DFT results

tetragonal Al2N4SnZn (I-4, No. 82); MACE-MPA-0 (machine-learned potential); C44: 129.8 GPa; polycrystalline Poisson's ratio ν (Hill average): 0.287; polycrystalline longitudinal sound velocity: 7.577 km s⁻¹; transverse wave speed c_T in a polycrystalline solid: 4.140 km s⁻¹; Debye temperature from elastic constants: 597.2 K
hexagonal NSc2 (P63mc, No. 186); MACE-MPA-0 (machine-learned potential); C44: 35.64 GPa; polycrystalline Poisson's ratio ν (Hill average): 0.250; polycrystalline longitudinal sound velocity: 6.929 km s⁻¹; transverse wave speed c_T in a polycrystalline solid: 4.000 km s⁻¹; Debye temperature from elastic constants: 521.6 K
rhombohedral S6SeTeZn8 (R3m, No. 160); Stillinger-Weber (force field); C44: 25.23 GPa; polycrystalline Poisson's ratio ν (Hill average): 0.351; polycrystalline longitudinal sound velocity: 5.673 km s⁻¹; transverse wave speed c_T in a polycrystalline solid: 2.718 km s⁻¹; Debye temperature from elastic constants: 327.4 K
tetragonal Cd4Se5Sn (I-4, No. 82); PET-OMAD-S (machine-learned potential); C44: 4.84 GPa; polycrystalline Poisson's ratio ν (Hill average): 0.449; polycrystalline longitudinal sound velocity: 3.189 km s⁻¹; transverse wave speed c_T in a polycrystalline solid: 0.970 km s⁻¹; Debye temperature from elastic constants: 106.2 K
trigonal C2Nb3Si2V (P3m1, No. 156); SevenNet-0 (machine-learned potential); C44: 87.06 GPa; polycrystalline Poisson's ratio ν (Hill average): 0.363; polycrystalline longitudinal sound velocity: 6.498 km s⁻¹; transverse wave speed c_T in a polycrystalline solid: 3.011 km s⁻¹; Debye temperature from elastic constants: 422.9 K
rhombohedral Cd6MgSe5Te2 (R3m, No. 160); MACE-MPA-0 (machine-learned potential); C44: 11.16 GPa; polycrystalline Poisson's ratio ν (Hill average): 0.345; polycrystalline longitudinal sound velocity: 3.307 km s⁻¹; transverse wave speed c_T in a polycrystalline solid: 1.608 km s⁻¹; Debye temperature from elastic constants: 169.8 K
tetragonal Al3CuN2S2 (P-4m2, No. 115); MACE-MPA-0 (machine-learned potential); C44: 59.12 GPa; polycrystalline Poisson's ratio ν (Hill average): 0.321; polycrystalline longitudinal sound velocity: 7.467 km s⁻¹; transverse wave speed c_T in a polycrystalline solid: 3.834 km s⁻¹; Debye temperature from elastic constants: 527.0 K
trigonal Al10NbW (P312, No. 149); PET-OMat-S (machine-learned potential); C44: 106.4 GPa; polycrystalline Poisson's ratio ν (Hill average): 0.176; polycrystalline longitudinal sound velocity: 6.960 km s⁻¹; transverse wave speed c_T in a polycrystalline solid: 4.365 km s⁻¹; Debye temperature from elastic constants: 569.9 K
tetragonal AsCa4Ge (P4/mmm, No. 123); PET-OMat-S (machine-learned potential); C44: 17.89 GPa; polycrystalline Poisson's ratio ν (Hill average): 0.225; polycrystalline longitudinal sound velocity: 4.952 km s⁻¹; transverse wave speed c_T in a polycrystalline solid: 2.951 km s⁻¹; Debye temperature from elastic constants: 313.0 K
tetragonal AgSe4SiTl (I-4, No. 82); PET-MAD-S 1.6 (machine-learned potential); C44: 21.66 GPa; polycrystalline Poisson's ratio ν (Hill average): 0.281; polycrystalline longitudinal sound velocity: 3.010 km s⁻¹; transverse wave speed c_T in a polycrystalline solid: 1.661 km s⁻¹; Debye temperature from elastic constants: 185.2 K
tetragonal HfMgPt2Sr (I-4m2, No. 119); MACE-MPA-0 (machine-learned potential); C44: 24.64 GPa; polycrystalline Poisson's ratio ν (Hill average): 0.344; polycrystalline longitudinal sound velocity: 3.316 km s⁻¹; transverse wave speed c_T in a polycrystalline solid: 1.618 km s⁻¹; Debye temperature from elastic constants: 190.2 K
rhombohedral CdHgSeTe (R3m, No. 160); PET-OMAD-S (machine-learned potential); C44: 9.54 GPa; polycrystalline Poisson's ratio ν (Hill average): 0.377; polycrystalline longitudinal sound velocity: 2.980 km s⁻¹; transverse wave speed c_T in a polycrystalline solid: 1.323 km s⁻¹; Debye temperature from elastic constants: 140.9 K
Ti4C2SSe (P-6m2); MACE-MPA-0 (machine-learned potential); C44: 124.2 GPa; polycrystalline Poisson's ratio ν (Hill average): 0.205; polycrystalline longitudinal sound velocity: 8.011 km s⁻¹; transverse wave speed c_T in a polycrystalline solid: 4.878 km s⁻¹; Debye temperature from elastic constants: 681.7 K
cubic AlCuRhSc (F-43m, No. 216); DFT-HSE06; C44: 63.01 GPa; polycrystalline Poisson's ratio ν (Hill average): 0.341; polycrystalline longitudinal sound velocity: 5.543 km s⁻¹; transverse wave speed c_T in a polycrystalline solid: 2.723 km s⁻¹; Debye temperature from elastic constants: 369.1 K
cubic HfIrPdSc (F-43m, No. 216); DFT-HSE06; C44: 65.36 GPa; polycrystalline Poisson's ratio ν (Hill average): 0.374; polycrystalline longitudinal sound velocity: 4.339 km s⁻¹; transverse wave speed c_T in a polycrystalline solid: 1.948 km s⁻¹; Debye temperature from elastic constants: 251.8 K
rhombohedral Nb5Ta2 (R-3m, No. 166); PET-OMAD-S (machine-learned potential); C44: 23.93 GPa; polycrystalline Poisson's ratio ν (Hill average): 0.437; polycrystalline longitudinal sound velocity: 4.032 km s⁻¹; transverse wave speed c_T in a polycrystalline solid: 1.352 km s⁻¹; Debye temperature from elastic constants: 176.2 K
rhombohedral ordered SnS0.25Te0.75 (R-3m, No. 166); DFT-PBEsol; C44: 50.21 GPa; polycrystalline Poisson's ratio ν (Hill average): 0.250; polycrystalline longitudinal sound velocity: 3.763 km s⁻¹; transverse wave speed c_T in a polycrystalline solid: 2.172 km s⁻¹; Debye temperature from elastic constants: 233.7 K
CsCl-type ScZn; DFT (LDA); C44: 76.28 GPa; polycrystalline Poisson's ratio ν (Hill average): 0.273; polycrystalline longitudinal sound velocity: 5.439 km s⁻¹; transverse wave speed c_T in a polycrystalline solid: 3.038 km s⁻¹; Debye temperature from elastic constants: 389.8 K
trigonal BiF6InV (P3, No. 143); MACE-MPA-0 (machine-learned potential) (remark: doubtful: it relaxed to a cell whose proportions differ from the given one's by over 8%); C44: 7.20 GPa; polycrystalline Poisson's ratio ν (Hill average): 0.350; polycrystalline longitudinal sound velocity: 3.303 km s⁻¹; transverse wave speed c_T in a polycrystalline solid: 1.586 km s⁻¹; Debye temperature from elastic constants: 193.3 K
rhombohedral La2MgO6Si (R-3, No. 148); MACE-MPA-0 (machine-learned potential); C44: 89.39 GPa; polycrystalline Poisson's ratio ν (Hill average): 0.280; polycrystalline longitudinal sound velocity: 6.774 km s⁻¹; transverse wave speed c_T in a polycrystalline solid: 3.748 km s⁻¹; Debye temperature from elastic constants: 553.8 K
In3Ga3AlAs7 (R3m); SevenNet-l3i5 (machine-learned potential); C44: 23.08 GPa; polycrystalline Poisson's ratio ν (Hill average): 0.293; empirical Vickers hardness estimate: 3.936 GPa; polycrystalline longitudinal sound velocity: 4.222 km s⁻¹; transverse wave speed c_T in a polycrystalline solid: 2.285 km s⁻¹; Debye temperature from elastic constants: 255.4 K
cubic Na2PRb (Fm-3m, No. 225); DFT-PBEsol; C44: 8.75 GPa
trigonal Cd5HgS8Zn2 (P3m1, No. 156); PET-OMAD-S (machine-learned potential); C44: 16.25 GPa; polycrystalline Poisson's ratio ν (Hill average): 0.365; polycrystalline longitudinal sound velocity: 4.133 km s⁻¹; transverse wave speed c_T in a polycrystalline solid: 1.907 km s⁻¹; Debye temperature from elastic constants: 223.6 K
TaMo7 (P4/mmm); MACE-MPA-0 (machine-learned potential); C44: 84.43 GPa; polycrystalline Poisson's ratio ν (Hill average): 0.342; polycrystalline longitudinal sound velocity: 6.406 km s⁻¹; transverse wave speed c_T in a polycrystalline solid: 3.139 km s⁻¹; Debye temperature from elastic constants: 416.8 K
tetragonal Al4CaIrSi2 (P4/mmm, No. 123); PET-OMAD-S (machine-learned potential); C44: 54.81 GPa; polycrystalline Poisson's ratio ν (Hill average): 0.268; polycrystalline longitudinal sound velocity: 5.799 km s⁻¹; transverse wave speed c_T in a polycrystalline solid: 3.265 km s⁻¹; Debye temperature from elastic constants: 414.0 K
hexagonal GaGeRb (P63/mmc, No. 194); SevenNet-0+D3(BJ) (machine-learned potential); C44: 8.23 GPa; polycrystalline Poisson's ratio ν (Hill average): 0.310; polycrystalline longitudinal sound velocity: 3.261 km s⁻¹; transverse wave speed c_T in a polycrystalline solid: 1.712 km s⁻¹; Debye temperature from elastic constants: 183.7 K
tetragonal AlCaRhSi2 (I-4m2, No. 119); MACE-MPA-0 (machine-learned potential); C44: 64.37 GPa; polycrystalline Poisson's ratio ν (Hill average): 0.296; polycrystalline longitudinal sound velocity: 6.477 km s⁻¹; transverse wave speed c_T in a polycrystalline solid: 3.485 km s⁻¹; Debye temperature from elastic constants: 450.7 K
tetragonal AgCuGeTe4Zn (I-4, No. 82); DFT-HSE06; C44: 27.96 GPa; polycrystalline Poisson's ratio ν (Hill average): 0.308; polycrystalline longitudinal sound velocity: 3.587 km s⁻¹; transverse wave speed c_T in a polycrystalline solid: 1.887 km s⁻¹; Debye temperature from elastic constants: 204.2 K
cubic GaGeRhRu (F-43m, No. 216); DFT-PBEsol; C44: 58.67 GPa; isotropically averaged Drude plasma energy: 3.780 eV; mean ρ_0 × λ over crystal directions: 22.56 10⁻¹⁶ Ω m²; polycrystalline Poisson's ratio ν (Hill average): 0.356; polycrystalline longitudinal sound velocity: 5.436 km s⁻¹; transverse wave speed c_T in a polycrystalline solid: 2.570 km s⁻¹
In2Al5As4Sb3 (R3m); DFT-PBEsol; C44: 25.68 GPa; polycrystalline Poisson's ratio ν (Hill average): 0.284; empirical Vickers hardness estimate: 4.355 GPa; polycrystalline longitudinal sound velocity: 4.593 km s⁻¹; transverse wave speed c_T in a polycrystalline solid: 2.521 km s⁻¹; Debye temperature from elastic constants: 279.2 K
TaCuGe2 (P4/mmm); PET-OMAD-S (machine-learned potential); C44: 63.07 GPa; polycrystalline Poisson's ratio ν (Hill average): 0.392
tetragonal AsO5Ta (P4/n, No. 85); SevenNet-0 (machine-learned potential); C44: 47.98 GPa; polycrystalline Poisson's ratio ν (Hill average): 0.175; polycrystalline longitudinal sound velocity: 4.786 km s⁻¹; transverse wave speed c_T in a polycrystalline solid: 3.002 km s⁻¹; Debye temperature from elastic constants: 418.2 K